Q: What does DFT (r2SCAN) give for TiNbPd14 (P4/mmm)?
A: The ρλ product along the least favorable axis is 14.5 ×10⁻¹⁶ Ω m².

Q: What does hybrid DFT (HSE06) give for YKO<sub>2</sub> (P6<sub>3</sub>/mmc)?
A: The computed E<sub>gap</sub> is 5.75 eV.

Task: estimate the r²SCAN+U+rVV10 result for MnK<sub>2</sub>RbCl<sub>6</sub> (P2<sub>1</sub>/c).
Answer: net magnetization 0.16 T

Task: estimate the DFT (r2SCAN) result for Zn<sub>4</sub>Cu<sub>4</sub>La<sub>3</sub> (Immm).
Answer: ⟨q<sub>Bader</sub>⟩(La) 1.44 e, ⟨q<sub>Bader</sub>⟩(Cu) -0.73 e and ⟨q<sub>Bader</sub>⟩(Zn) -0.35 e

Q: What does DFT (r2SCAN) give for YRu4P12 (Im-3)?
A: The orbital-resolved DOS at E<sub>F</sub> for Y 4d (eV⁻¹ per Y atom) is 0.073, the orbital-resolved DOS at E<sub>F</sub> for Ru 4d (eV⁻¹ per Ru atom) is 0.21 and the orbital-resolved DOS at E<sub>F</sub> for P 3p (eV⁻¹ per P atom) is 0.23.

Task: estimate the r²SCAN+rVV10 result for C20H10F8N2 (P21).
Answer: shortest H–N distance 1.01 Å, shortest C–H distance 1.08 Å, shortest C–F distance 1.33 Å and d<sub>NN</sub>(C–C) 1.37 Å

Q: What does DFT (r2SCAN) give for Ba<sub>3</sub>Pb<sub>2</sub>B<sub>3</sub>O<sub>9</sub>Br (C222<sub>1</sub>)?
A: The Bader volume averaged over Ba sites is 24.4 Å3, the Bader volume averaged over Pb sites is 22.7 Å3, the Bader volume averaged over B sites is 1.7 Å3, the Bader volume averaged over O sites is 16.0 Å3 and the Bader volume averaged over Br sites is 37.2 Å3.

Task: estimate the r²SCAN+rVV10 shifted to the HSE06 gap result for K<sub>2</sub>Mn<sub>2</sub>C<sub>12</sub>O<sub>12</sub>·2H<sub>2</sub>O (P2<sub>1</sub>/c).
Answer: long-wavelength refractive index 1.75, clamped-ion dielectric permittivity ε(∞) 3.07, n(589 nm) 1.79, Δn(λ → ∞) 0.066, double refraction for 589 nm light 0.074 and reciprocal dispersive power 23

Task: estimate the DFT (r2SCAN) result for AmLi<sub>4</sub>As<sub>2</sub> (R-3m).
Answer: interband contribution to ε<sub>2</sub> at 0.5 eV 12, interband contribution to ε<sub>2</sub> at 0.75 eV 9.0, interband contribution to ε<sub>2</sub> at 1 eV 4.7, interband contribution to ε<sub>2</sub> at 1.25 eV 3.8, interband contribution to ε<sub>2</sub> at 1.5 eV 2.7 and interband contribution to ε<sub>2</sub> at 2 eV 2.0

Q: What does DFT (r2SCAN) give for AgIr<sub>2</sub>Mg<sub>8</sub> (C2/m)?
A: The shortest Mg–Ir distance is 2.67 Å and the shortest Mg–Ag distance is 2.84 Å.

Q: What does r²SCAN+rVV10 give for LuOBr (P4/nmm)?
A: The energy offset between the first and second valence bands is 0.02 eV.

Task: estimate the DFT (r2SCAN) result for Zn<sub>3</sub>AuAg<sub>4</sub>Sr<sub>2</sub> (P-4m2).
Answer: shortest Ag–Zn distance 2.54 Å, shortest Ag–Au distance 2.72 Å and shortest Sr–Ag distance 3.44 Å

Q: What does r²SCAN+rVV10 give for Sr2Ag2BiAs (P-6m2)?
A: The shortest Ag–As distance is 2.72 Å, the shortest Ag–Bi distance is 2.72 Å and the shortest Sr–Ag distance is 3.38 Å.

Q: What does DFT (r2SCAN) give for NiCo<sub>2</sub>Sc<sub>3</sub> (P4/mmm)?
A: The ρλ product along the least favorable axis is 16.5 ×10⁻¹⁶ Ω m² and the transport spin polarization is 58 %.

Q: What does DFT (r2SCAN) give for ZrCrAgS<sub>4</sub> (Cm)?
A: The pressure coefficient of the band gap dE_g/dP is -13.5 meV/GPa, the computed derivative of the band gap with respect to ln V is 0.65 eV, the computed a<sub>V</sub> (lowest direct gap) is 0.38 eV, the d(log moment)/d(log volume) is 0.17 and the bulk modulus under hydrostatic loading is 48.1 GPa.

Q: What does DFT (r2SCAN) give for Ti<sub>3</sub>CBi (Cmcm)?
A: The Bader volume averaged over Ti sites is 11.7 Å3, the Bader volume averaged over C sites is 14.5 Å3 and the Bader volume averaged over Bi sites is 31.1 Å3.

Task: estimate the DFT (r2SCAN) result for Sc<sub>3</sub>Y<sub>5</sub> (Cmmm).
Answer: plasma frequency 2.17 eV, root-mean-square Fermi velocity 2.02 ×10⁵ m/s, ρ·λ 23.4 ×10⁻¹⁶ Ω m², plasma frequency along the direction where it is lowest 1.83 eV, Drude plasma energy (maximum over directions) 2.36 eV and ρλ product along the best axis 20.3 ×10⁻¹⁶ Ω m²

Task: estimate the DFT (r2SCAN) result for HgRb<sub>2</sub>F<sub>5</sub> (C2/c).
Answer: bulk modulus divided by modulus of rigidity 3.72, longitudinal wave velocity 2.95 km s⁻¹, transverse acoustic velocity 1.31 km s⁻¹, average sound velocity 1.48 km s⁻¹, T<sub>D</sub> 161 K and minimum lattice thermal conductivity 0.41 W/m-K

Task: estimate the DFT (r2SCAN) result for Rh<sub>3</sub>NiLa<sub>2</sub> (R-3m).
Answer: V<sub>zz</sub>(La) 2.09 ×10²¹ V/m², EFG asymmetry parameter η at the La site 0.00, modulus of the lanthanum nuclear quadrupole coupling e²Qq/h 10.4 MHz, highest nuclear quadrupole resonance frequency of lanthanum 2.23 MHz, V<sub>zz</sub>(Ni) -2.34 ×10²¹ V/m² and EFG asymmetry parameter η at the Ni site 0.00

Task: estimate the r²SCAN+rVV10 result for C<sub>13</sub>H<sub>18</sub>ClNO (P-1).
Answer: m<sub>h</sub> at 4° to the (100) plane normal 21 m_e and effective hole mass 4° away from the [01−1] direction 31 m_e

Task: estimate the r²SCAN+rVV10 result for MgSb<sub>2</sub>Te<sub>4</sub> (C2/m).
Answer: 11 component of the elastic stiffness tensor in Voigt notation 56.0 GPa, 12 component of the elastic stiffness tensor in Voigt notation 20.4 GPa, 13 component of the elastic stiffness tensor in Voigt notation 23.5 GPa, 22 component of the elastic stiffness tensor in Voigt notation 77.0 GPa, 23 component of the elastic stiffness tensor in Voigt notation 27.8 GPa and 33 component of the elastic stiffness tensor in Voigt notation 52.4 GPa

Q: What does r²SCAN+rVV10 give for C<sub>17</sub>H<sub>16</sub>ClCuN<sub>3</sub>O<sub>2</sub> (P2<sub>1</sub>)?
A: The net magnetization is 0.029 T.

Q: What does r²SCAN+rVV10 give for Li<sub>2</sub>PdO<sub>6</sub>H<sub>6</sub> (P-3)?
A: The shortest O–H distance is 0.98 Å, the shortest Pd–O distance is 2.00 Å and the shortest Li–O distance is 2.03 Å.

Q: What does r²SCAN+rVV10 give for C2H4N8O2Zn (C2/c)?
A: The bulk modulus K is 38 GPa.